1. Ag1 Br1 F4 Na4 [Cm]: LDA formation energy -2.2 eV/atom
2. Cs1 Ge1 P1 [P3m1]: r2SCAN formation energy -0.3 eV/atom
3. Al1 N3 P1 Sb3 [P3m1]: PBEsol formation energy 0.2 eV/atom
4. Co3 Si4 V1 [R3]: r2SCAN formation energy -0.3 eV/atom
5. SrCaCu2 [Amm2]: HSE06 (remark: doubtful: it includes the strain energy of another functional's geometry) formation energy -0.1 eV/atom
6. Rb2HfCl4Br2 [I4/m]: TM formation energy -2.1 eV/atom
7. KZn4P2As [P4/mmm]: r2SCAN+rVV10 (remark: doubtful: it includes the strain energy of another functional's geometry) formation energy -0.4 eV/atom
8. ScAl2CNO [R-3m]: SevenNet-l3i5+D3(BJ) (machine-learned potential) formation energy -1.7 eV/atom
9. Rh6 Ti1 V1 [P4/mmm]: PBEsol formation energy -0.5 eV/atom
10. Hf2 N2 S1 [Immm]: MACE-MPA-0+D3(BJ) (machine-learned potential) formation energy -1.9 eV/atom
11. Ag1 Ga1 Mg2 Se4 [I4̄2m]: BEEF-vdW formation energy -0.9 eV/atom
12. Cd1 Hg1 O4 Zn2 [R3m]: HSE06 formation energy -1.0 eV/atom
13. C1 Ga1 V2 [R3̄m]: r2SCAN+rVV10 formation energy -0.5 eV/atom
14. lithium aluminum selenide [I4̄2d]: PET-OMat-S+D3(BJ) (machine-learned potential) formation energy -1.1 eV/atom
15. Ga5P4Sb [I-4m2]: PBEsol+D3(BJ) formation energy -0.3 eV/atom
16. Mg1 S3 Se1 Zn3 [Cm]: r2SCAN formation energy -1.1 eV/atom